{"compound": "orthorhombic SrAl", "space_group": "No. 59", "method": "r2SCAN", "average volume of strontium atoms by Bader partitioning [Å^3]": 24.4, "average volume of aluminum atoms by Bader partitioning [Å^3]": 36.3}
{"compound": "monoclinic Pd3PtZn", "space_group": "No. 15", "method": "r2SCAN", "average volume of palladium atoms by Bader partitioning [Å^3]": 15.1, "average volume of platinum atoms by Bader partitioning [Å^3]": 17.4, "average volume of zinc atoms by Bader partitioning [Å^3]": 10.8}
{"compound": "monoclinic ZrTi2Ni2Pd2As4", "space_group": "No. 6", "method": "r2SCAN", "average volume of zirconium atoms by Bader partitioning [Å^3]": 13.3, "average volume of titanium atoms by Bader partitioning [Å^3]": 10.5, "average volume of nickel atoms by Bader partitioning [Å^3]": 12.5, "average volume of palladium atoms by Bader partitioning [Å^3]": 18.1, "average volume of arsenic atoms by Bader partitioning [Å^3]": 20.5}
{"compound": "orthorhombic SrPd3Si2", "space_group": "No. 74", "method": "r2SCAN", "average volume of strontium atoms by Bader partitioning [Å^3]": 17.9, "average volume of palladium atoms by Bader partitioning [Å^3]": 19.7, "average volume of silicon atoms by Bader partitioning [Å^3]": 14.0}
{"compound": "cubic Ti17Al12", "space_group": "No. 217", "method": "r2SCAN", "average volume of titanium atoms by Bader partitioning [Å^3]": 14.0, "average volume of aluminum atoms by Bader partitioning [Å^3]": 20.3}
{"compound": "Hf2Ga2Al", "space_group": "Fdd2", "method": "r2SCAN", "average volume of hafnium atoms by Bader partitioning [Å^3]": 16.1, "average volume of gallium atoms by Bader partitioning [Å^3]": 20.9, "average volume of aluminum atoms by Bader partitioning [Å^3]": 13.3}
{"compound": "tetragonal Fe5NiSi2", "space_group": "No. 115", "method": "r2SCAN", "average volume of iron atoms by Bader partitioning [Å^3]": 10.5, "average volume of nickel atoms by Bader partitioning [Å^3]": 11.3, "average volume of silicon atoms by Bader partitioning [Å^3]": 12.3}
{"compound": "tetragonal PdCu4Zn15", "space_group": "No. 123", "method": "r2SCAN", "average volume of palladium atoms by Bader partitioning [Å^3]": 17.5, "average volume of copper atoms by Bader partitioning [Å^3]": 13.2, "average volume of zinc atoms by Bader partitioning [Å^3]": 13.0}